DFT (r2SCAN) predicts that Cs2SiH5F [I4mm, no. 107] has a C11 of 31.7 GPa, a C12 of 12.7 GPa, a C13 of 11.6 GPa, a C33 of 24.1 GPa, a C44 of 7.9 GPa and a C66 of 7.6 GPa. DFT (r2SCAN) predicts that AuPdSb [I4mm, no. 107] has a lightness in the CIE L*a*b* color space of 81, an a* of -1, a CIELAB yellow-blue coordinate b* of 0.00 and a CIELAB chroma C* of 1. r2SCAN shifted to the HSE06 gap gives PdTeO4 [C2/c] a n at 589 nm along the indicatrix axis 41° from the crystallographic c axis of 2.24, a refractive index n_b at 589 nm of 2.29 and a real part of the refractive index at 589 nm with the electric field 44° off the a axis of 2.49. DFT (r2SCAN) gives Al2AuPtLa [P4/nmm, no. 129] a formation energy of -1.02 eV atom⁻¹. DFT (r2SCAN) gives YLa3N4 [Pm-3m, no. 221] a formation energy of -1.56 eV atom⁻¹. DFT (r2SCAN) predicts that ScNi2Al2 [P4/nmm] has an optical absorption per unit volume of a small spherical particle in water between 400 and 700 nm of 20 μm²/μm³ and an optical absorption per unit volume of a small spherical particle in water between 700 and 1350 nm of 5.7 μm²/μm³. r2SCAN+rVV10 gives Bi3SbSe6 [P21/m] a C44 of 2.6 GPa, a C55 of 16.1 GPa, a C66 of 21.8 GPa, a C15 of 4.1 GPa, a C25 of 4.8 GPa and a C35 of -4.0 GPa. DFT (r2SCAN) gives Cr2CoIr5 [Amm2] a d ln M/d ln V of 3.25 and a bulk modulus of 246 GPa. r2SCAN shifted to the HSE06 gap predicts that V2SrO6 [C2/m, no. 12] has a long-wavelength limit of the optical refractive index n_∞ of 2.16, a high-frequency dielectric constant ε_∞ of 4.65, a RI at 589 nm of 2.24, a birefringence in the long-wavelength limit of 0.172, a birefringence value (Δn) at λ = 589 nm of 0.199 and a V_d of 18. r2SCAN+rVV10 gives LiSn2SbTe4 [P2/m] a worst-axis resistivity scaling figure of merit ρ_0 × λ of 194 ×10⁻¹⁶ Ω m². DFT (r2SCAN) gives Rh3La2Sb2 [I213, no. 199] a per-atom electron population of the occupied La(5d) states of 2.0, a barycentre of the filled part of the La 5d band referenced to the Fermi energy of -2.56 eV, a per-atom electron population of the occupied La(4f) states of 0.2, a barycentre of the filled part of the La 4f band referenced to the Fermi energy of -1.89 eV, a per-atom electron population of the occupied Rh(4d) states of 8.4 and a barycentre of the filled part of the Rh 4d band referenced to the Fermi energy of -2.37 eV. DFT (r2SCAN) predicts that Pt6TiY [P4/mmm, no. 123] (remark: metallic, and in good metals electrons carry most of the heat) has an electronic thermal conductivity from the Wiedemann–Franz law at 300 K of 44 W/m-K, a Pugh's ratio B/G of 2.37, a longitudinal sound velocity of 4.48 km/s, a transverse sound velocity of 2.33 km/s, a mean sound velocity v_m of 2.60 km/s, a Θ_D of 307 K and a minimum lattice thermal conductivity κ_min of 0.80 W/m-K.